{"compound": "non-crystalline Si4O5N2", "system": "reaction Si-N + HCl → Si-Cl + H-N of one molecule with one Si-N bond, attack at Si bearing 2 O and 2 N, one 1.73 Å bond chosen as representative, leaving N attached to 3 Si with its other bonds 107° and 129° from it", "method": "transition-state theory on r2SCAN+rVV10", "remark": "not checked against measurements; a learned potential made the glass; may be several orders of magnitude too high; the attacked bond doesn't fully break; no tunnelling or back reaction", "log₁₀ k (k in s⁻¹, from the reactant complex, 25 °C)": -18.8, "decadic logarithm of the rate in s⁻¹, normalised per bond, with the dissolved molecules in equilibrium with 1 bar of gas at 25 °C": -18.9}
{"compound": "inward diffusion of P at the Rh(111) surface", "system": "1.8 P atoms/nm², from its most stable site on the surface to that 2.15 to 4.3 Å deep", "method": "RPBE + harmonic transition-state theory on rescaled rev-vdW-DF2 geometries and vibrations", "remark": "not checked against measurements; the saddle leads to a state with a displaced host atom", "log10 k (k in s⁻¹) at 200 °C": -22.7, "log10 k (k in s⁻¹) at 300 °C": -16.5, "log10 k (k in s⁻¹) at 400 °C": -12.2}
{"compound": "phosphorus in-diffusion at Ru(10-11)", "system": "P at 1.5 atoms/nm², initial state the most stable surface site, final state the most stable site 2.15–4.3 Å beneath the surface", "method": "rev-vdW-DF2 + harmonic transition-state theory", "remark": "not checked against measurements; the saddle leads to a state with a displaced host atom", "log10 k (k in s⁻¹) at 200 °C": -50.5, "log10 k (k in s⁻¹) at 300 °C": -39.5, "log10 k (k in s⁻¹) at 400 °C": -31.8}
{"compound": "non-crystalline LaAlO3", "system": "reaction La-O + CH3OH → La-OCH3 + H-O of one molecule with one La-O bond, one representative bond of length 2.33 Å between the attacked La (bound to 7 O) and the departing O (bound to 1 Al and 2 La, at 98° and 131° to the bond)", "method": "transition-state theory on r2SCAN+rVV10", "remark": "not checked against measurements; a learned potential made the glass; other bonds change too; the search is unsure in glasses with a metal; the attacked bond doesn't fully break; a higher saddle may lie on the way; no tunnelling or back reaction", "log₁₀ k (k in s⁻¹, from the reactant complex, 400 °C)": 6.3, "log₁₀ k (k in s⁻¹, from the reactant complex, 900 °C)": 9.1}
{"compound": "inward nitrogen diffusion at WSi2(112) (tetragonal phase, Si-terminated)", "system": "4 N adatoms per cell (4.8 per nm²), the least tightly bound one going from its lowest-energy adsorbed state to its lowest-energy absorbed state up to 2.15 Å deep, the rest staying on the surface", "method": "rev-vdW-DF2 + harmonic transition-state theory", "remark": "not checked against measurements; the saddle leads to a state with a displaced host atom", "log10 k (k in s⁻¹) at 200 °C": -6.6, "log10 k (k in s⁻¹) at 300 °C": -3.2, "log10 k (k in s⁻¹) at 400 °C": -0.8}
{"compound": "amorphous HfAl2O5", "system": "reaction Al-O + H2 → Al-H + H-O of one molecule with one Al-O bond, at one 1.8 Å bond picked for a low transition state, with the attacked Al bonded to 4 O, and the leaving O to 3 Al at angles of 120° and 131° to the bond", "method": "transition-state theory on r2SCAN+rVV10", "remark": "not checked against measurements; a learned potential made the glass; other bonds change too; the search is unsure in glasses with a metal; rough, as the saddle's unstable mode wasn't resolved; no tunnelling or back reaction", "log₁₀ k (k in s⁻¹, from the reactant complex, 400 °C)": 11.0, "log₁₀ k (k in s⁻¹, from the reactant complex, 900 °C)": 11.5}
{"compound": "hydrogenated amorphous SiC with 42 atomic percent hydrogen (simulated as Si40C44H60)", "system": "reaction Si-CH3 + HBr → Si-Br + CH4 of one molecule with one Si-CH3 bond, one Si–C site (1.87 Å) chosen for a low transition state, Si attacked and bonded to 1 H and 3 C, C leaving and bonded to 3 H and 1 Si at 107°, 112° and 114° to the bond", "method": "transition-state theory on r2SCAN+rVV10", "remark": "not checked against measurements; the glass is a bond-switching model; may be several orders of magnitude too high; a higher saddle may lie on the way; no tunnelling or back reaction", "log₁₀ k (k in s⁻¹, from the reactant complex, 25 °C)": 1.5, "decadic logarithm of the rate in s⁻¹, normalised per bond, with the dissolved molecules in equilibrium with 1 bar of gas at 25 °C": -7.7}
{"compound": "hydrogen in-diffusion at Pd(111)", "system": "most weakly bound H of a 10.1 atoms/nm² adlayer (6 per cell), others left on the surface, from its most stable site ≤2.15 Å deep to the most stable one 2.15–4.3 Å deep, no tunneling", "method": "BEEF-vdW + harmonic transition-state theory on rescaled rev-vdW-DF2 geometries and vibrations", "remark": "not checked against measurements", "log10 k (k in s⁻¹) at 200 °C": 10.2, "log10 k (k in s⁻¹) at 300 °C": 10.6, "log10 k (k in s⁻¹) at 400 °C": 10.9}